Computed values

formula; symmetry; functional; magnetic moment per atom [μ_B/atom]
tungsten vanadium oxide WVO4; Cmmm; LDA+U; 0.36